First-principles data

Task: estimate the r2SCAN meta-GGA result for the (100) surface of Ca2PbGe2 (P4/mbm).
Answer: WF 3.04 eV

Q: What does r2SCAN meta-GGA give for the (102) surface of ordered NiGe0.75Si0.25 (P21/m) (spin-paired calculation)?
A: The WF is 4.98 eV.

Task: estimate the GGA-PBEsol result for the (210) surface of FeB-type titanium monosilicide.
Answer: WF 4.45 eV

Task: estimate the r2SCAN+rVV10 result for the (001) surface of SrRu2Sb2 (I4/mmm).
Answer: WF 2.13 eV

Q: What does r2SCAN meta-GGA give for the (0001) surface of Pd7Ag6 (R-3m)?
A: The WF is 4.18 eV.

Task: estimate the r2SCAN meta-GGA result for the (210) surface of CaPt3 (Pm-3m).
Answer: WF 3.93 eV

Q: What does r2SCAN meta-GGA give for the (211) surface of Zr2Ni2In (P4/mbm) (spin-paired calculation)?
A: The WF is 3.94 eV.

Task: estimate the r2SCAN meta-GGA result for the (201) surface of NbSn (P213).
Answer: WF 4.29 eV

Q: What does r2SCAN meta-GGA give for the (101) surface of Ba2InBi3 (Pnma)?
A: The WF is 3.23 eV.

Q: What does r2SCAN meta-GGA give for the (111) surface of Hf2MnSi2 (P4/mbm)?
A: The WF is 4.24 eV.

Q: What does r2SCAN meta-GGA give for the (112) surface of Mn2Fe3 (C2/c)?
A: The WF is 4.17 eV.

Task: estimate the r2SCAN+rVV10 result for the (100) surface of Sr5In2Bi6 (Pbam).
Answer: WF 3.33 eV

Task: estimate the r2SCAN meta-GGA result for the (331) surface of Co2HfAl (Fm-3m).
Answer: WF 3.86 eV

Q: What does r2SCAN meta-GGA give for the (10-10) surface of Ti6O2N (P-31m)?
A: The WF is 3.22 eV.

Task: estimate the r2SCAN meta-GGA result for the (100) surface of La2NiSn4 (Amm2) (no spin).
Answer: WF 3.50 eV

Task: estimate the r2SCAN meta-GGA result for the (102) surface of LaPd2Sb2 (P4/nmm).
Answer: WF 3.97 eV